Computed values

trigonal NbMo3Se4Te4 (space group P3m1, no. 156) by PBE+D3(BJ) (remark: doubtful) → mean density of states in a window of roughly ±0.4 eV centred on EF 0.290 states/eV per atom
monoclinic Ru2CoNiSi8 (space group Cm, no. 8), -3% uniaxial strain along [001] by r2SCAN meta-GGA → mean density of states in a window of roughly ±0.4 eV centred on EF 0.272 states/eV per atom, energy difference ΔE with respect to the unstrained lattice 7.638 meV atom⁻¹, stress along the uniaxial loading direction (positive for tension) -5.884 GPa
MgTi11Si8 (space group P4/m), +0.8% biaxial strain in the (001) plane by DFT-LDA → mean density of states in a window of roughly ±0.4 eV centred on EF 0.746 states/eV per atom
Zr4Co7Ge6 (space group Im-3m) by LAK → mean density of states in a window of roughly ±0.4 eV centred on EF 0.407 states/eV per atom
Fe3CoB4 (space group C2221) by r²SCAN+rVV10 → mean density of states in a window of roughly ±0.4 eV centred on EF 0.509 states/eV per atom, spin polarization P close to the Fermi level -46.48 %, max. atomic spin moment ms 1.764 μB
trigonal Au5CoSn6 (space group P-3m1, no. 164) by DFT (PBEsol) → mean density of states in a window of roughly ±0.4 eV centred on EF 0.443 states/eV per atom
trigonal HfTi5N6 (space group P-31m, no. 162) by DFT (PBEsol) → mean density of states in a window of roughly ±0.4 eV centred on EF 0.465 states/eV per atom
TaSi5C6 (space group P3m1), -1.6% biaxial strain in the (11-20) plane by LAK → mean density of states in a window of roughly ±0.4 eV centred on EF 0.139 states/eV per atom
TiV3O8 (space group Cmmm) by r2SCAN meta-GGA → mean density of states in a window of roughly ±0.4 eV centred on EF 0.446 states/eV per atom, spin polarization P close to the Fermi level 99.81 %, max. atomic spin moment ms 0.884 μB
orthorhombic TiTa2NbO8 (space group Cmmm, no. 65) by r2SCAN meta-GGA → mean density of states in a window of roughly ±0.4 eV centred on EF 0.403 states/eV per atom, spin polarization P close to the Fermi level 50.24 %, max. atomic spin moment ms 0.751 μB
monoclinic HfNbN2 (space group C2/m, no. 12), C2/m order by r2SCAN meta-GGA → mean density of states in a window of roughly ±0.4 eV centred on EF 0.331 states/eV per atom, relative energy vs. Cm ordering -14.46 meV atom⁻¹
hexagonal FeTaSe4 (space group P-6m2, no. 187), no spin by vdW-DF-cx → mean density of states in a window of roughly ±0.4 eV centred on EF 0.852 states/eV per atom
Bi2Se (space group P-3m1) by PBE+D3 → mean density of states in a window of roughly ±0.4 eV centred on EF 0.421 states/eV per atom
orthorhombic FePtNi6 (space group Cmcm, no. 63) by WC → mean density of states in a window of roughly ±0.4 eV centred on EF 1.179 states/eV per atom, spin polarization P close to the Fermi level -50.48 %, max. atomic spin moment ms 2.862 μB
MnRu2Al (space group I4/mmm), -3% biaxial strain in the (001) plane, other dimensions held by DFT-LDA → mean density of states in a window of roughly ±0.4 eV centred on EF 0.456 states/eV per atom, max. atomic spin moment ms 2.224 μB
monoclinic TaMo3S7Te (space group Cm, no. 8), -1% biaxial strain in the (100) plane by r²SCAN+rVV10 (remark: doubtful) → mean density of states in a window of roughly ±0.4 eV centred on EF 0.245 states/eV per atom